[PBEsol] AgBa4Ge in C2/c, No. 15, neutral Ge-on-Ag antisite defect, 24-atom host supercell: average outward displacement of the defect's nearest neighbors = -0.094 angstrom, largest displacement magnitude among host-lattice atoms = 0.261 angstrom
[r2SCAN] MnCaCs2F6 in Fm-3m, No. 225, neutral Ca-on-Cs antisite defect, 30-atom host supercell: average outward displacement of the defect's nearest neighbors = -0.060 angstrom, largest displacement magnitude among host-lattice atoms = 1.113 angstrom
[r2SCAN] Zn3CdS3Se in P3m1, No. 156, neutral vacancy on the S sublattice (next to 3 Cd and 1 Zn), 32-atom host supercell: average outward displacement of the defect's nearest neighbors = -0.239 angstrom, largest displacement magnitude among host-lattice atoms = 0.492 angstrom
[HSE06] Cd7STe6 in R3m, No. 160, neutral vacancy on the Te sublattice (site 6 of 6), 42-atom host supercell: average outward displacement of the defect's nearest neighbors = -0.129 angstrom, largest displacement magnitude among host-lattice atoms = 1.175 angstrom
[r2SCAN] Ru2YbGe2 in I4/mmm, No. 139, neutral vacancy on the Ge sublattice, 25-atom host supercell: average outward displacement of the defect's nearest neighbors = -0.285 angstrom, largest displacement magnitude among host-lattice atoms = 0.327 angstrom
[r2SCAN] Ti3TaRu4 in P4/mmm, neutral Ta-on-Ti antisite (8-fold site), 32-atom cell: average outward displacement of the defect's nearest neighbors = 0.013 angstrom, largest displacement magnitude among host-lattice atoms = 0.023 angstrom
[r2SCAN] Y2RhPd in P4/mmm, neutral Y vacancy, 32-atom cell: average outward displacement of the defect's nearest neighbors = -0.014 angstrom, largest displacement magnitude among host-lattice atoms = 0.398 angstrom
[r2SCAN] Sr2PtH4 in I4/mmm, neutral H vacancy (12-fold site), 35-atom cell: average outward displacement of the defect's nearest neighbors = -0.018 angstrom, largest displacement magnitude among host-lattice atoms = 0.213 angstrom
[r2SCAN] TlAsSe3 in P2_1, No. 4, neutral Se-on-As antisite defect, 40-atom host supercell: average outward displacement of the defect's nearest neighbors = 0.276 angstrom, largest displacement magnitude among host-lattice atoms = 1.058 angstrom
[r2SCAN] GaZn2Nb in P4/mmm, No. 123, neutral Zn-on-Nb antisite defect, 32-atom host supercell: average outward displacement of the defect's nearest neighbors = -0.018 angstrom, largest displacement magnitude among host-lattice atoms = 0.035 angstrom
[HSE06] Mg2CdZnTe4 in R3m, neutral Te vacancy (next to 1 Cd and 3 Zn), 32-atom cell: average outward displacement of the defect's nearest neighbors = -0.041 angstrom, largest displacement magnitude among host-lattice atoms = 1.145 angstrom
[PBEsol] Co3RuSi4 in P4/mmm, No. 123, neutral vacancy on the Co sublattice (site 1 of 2), 32-atom host supercell: average outward displacement of the defect's nearest neighbors = -0.070 angstrom, largest displacement magnitude among host-lattice atoms = 0.070 angstrom
[r2SCAN] Mg3Ir2PtIn3 in P-62m, neutral Pt-on-Ir antisite, 27-atom cell: average outward displacement of the defect's nearest neighbors = 0.018 angstrom, largest displacement magnitude among host-lattice atoms = 0.047 angstrom
[r2SCAN] Al2In6P5Sb3 in Pm, No. 6, neutral vacancy on the In sublattice (site 6 of 6), 32-atom host supercell: average outward displacement of the defect's nearest neighbors = -0.050 angstrom, largest displacement magnitude among host-lattice atoms = 0.217 angstrom
[r2SCAN] Sc2InAl3N6 in P-3m1, neutral Sc-on-Al antisite (site 2 of 2), 48-atom cell: average outward displacement of the defect's nearest neighbors = 0.079 angstrom, largest displacement magnitude among host-lattice atoms = 0.095 angstrom
[r2SCAN] ZnHg3S2Se2 in Cmm2, No. 35, neutral vacancy on the Zn sublattice, 32-atom host supercell: average outward displacement of the defect's nearest neighbors = -0.094 angstrom, largest displacement magnitude among host-lattice atoms = 0.171 angstrom
[r2SCAN] Ba3Cu3Si2 in R-3m, neutral Si vacancy, 32-atom cell: average outward displacement of the defect's nearest neighbors = -0.016 angstrom, largest displacement magnitude among host-lattice atoms = 0.358 angstrom
[HSE06] Al2GaN3 in C2/m, No. 12, neutral Ga-on-Al antisite defect (site 2 of 2), 48-atom host supercell: average outward displacement of the defect's nearest neighbors = 0.036 angstrom, largest displacement magnitude among host-lattice atoms = 0.038 angstrom
[r2SCAN] RhW3B3 in Cmcm, No. 63, neutral W-on-Rh antisite defect, 42-atom host supercell: average outward displacement of the defect's nearest neighbors = 0.056 angstrom, largest displacement magnitude among host-lattice atoms = 0.170 angstrom
[r2SCAN] Ti4TaV3Si8 in Pmm2, neutral V-on-Ti antisite (site 4 of 4), 32-atom cell: average outward displacement of the defect's nearest neighbors = -0.030 angstrom, largest displacement magnitude among host-lattice atoms = 0.049 angstrom
[r2SCAN] Mn3TeO8 in C2/m, No. 12, neutral vacancy on the O sublattice (site 2 of 3), 36-atom host supercell (remark: not the ground state): average outward displacement of the defect's nearest neighbors = -0.020 angstrom, largest displacement magnitude among host-lattice atoms = 0.158 angstrom
[PBEsol] VTi3O8 in Immm, No. 71, neutral vacancy on the Ti sublattice (site 2 of 2), 36-atom host supercell: average outward displacement of the defect's nearest neighbors = 0.148 angstrom, largest displacement magnitude among host-lattice atoms = 0.226 angstrom
[r2SCAN] Ag2NaPS4 in I-42m, No. 121, neutral Ag-on-Na antisite defect, 32-atom host supercell: average outward displacement of the defect's nearest neighbors = -0.078 angstrom, largest displacement magnitude among host-lattice atoms = 0.102 angstrom
[r2SCAN] Al7Zn4Y3 in P-1, No. 2, neutral Y-on-Al antisite defect (next to 5 Al, 2 Y and 3 Zn), 28-atom host supercell: average outward displacement of the defect's nearest neighbors = 0.099 angstrom, largest displacement magnitude among host-lattice atoms = 0.534 angstrom